## FeCo₃S₈ [#148], +2% biaxial strain in the (0001) plane
PET-OMat-S (machine-learned potential) results
strain energy Es: 8.895 meV per atom
average in-plane stress (tensile positive): 4.984 GPa

## InGa₃As₃Sb [#38], +3% shear strain between [010] and [100]
GGA-PBEsol results
strain energy Es: 1.607 meV per atom
tangential stress: 0.677 GPa

## Ag₅CuSn₆ [#164], -1.5% biaxial strain in the (0001) plane, other dimensions held
vdW-DF-cx results
remark: doubtful
strain energy Es: 5.234 meV per atom

## wurtzite cadmium(II) selenide, -1.5% uniaxial strain along [0001]
bond-order (force field) results
strain energy Es: 1.200 meV per atom
σ (uniaxial, tension positive): -1.005 GPa

## cubic strontium titanium oxide [#221], +1.5% uniaxial strain along [111]
GGA-PBE results
strain energy Es: 2.192 meV per atom
σ (uniaxial, tension positive): 3.982 GPa

## AlP2N3 [C2/m], +0.5% biaxial strain in the (001) plane
rev-vdW-DF2 results
strain energy Es: 0.083 meV per atom
average in-plane stress (tensile positive): 0.423 GPa

## AlSn [#187], -3% uniaxial strain along [0001]
GGA-PBE results
remark: doubtful
strain energy Es: 7.956 meV per atom

## MgCd₂Zn₂O₅ [#12], -2.25% uniaxial strain along [100]
GGA-PBE results
strain energy Es: 2.783 meV per atom
σ (uniaxial, tension positive): -3.362 GPa

## Pb₂ZrTiO₆ (lead zirconate titanate 50/50) [#99], +1% uniaxial strain along [110]
CHGNet 0.3.0 (machine-learned potential) results
strain energy Es: 0.484 meV per atom
σ (uniaxial, tension positive): 1.176 GPa

## In₂GaSb₃ [#156], +3% biaxial strain in the (0001) plane
MACE-MPA-0 (machine-learned potential) results
strain energy Es: 15.93 meV per atom
average in-plane stress (tensile positive): 2.385 GPa

## Bi₃SbTe₆ [#160], +1% biaxial strain in the (001) plane, other dimensions held
GFN1-xTB (tight binding) results
strain energy Es: 1.821 meV per atom
average in-plane stress (tensile positive): 0.949 GPa

## Li₂NbBiO₆ [#146], +2% biaxial strain in the (0001) plane, other dimensions held
CHGNet 0.3.0 (machine-learned potential) results
strain energy Es: 3.516 meV per atom
average in-plane stress (tensile positive): 1.971 GPa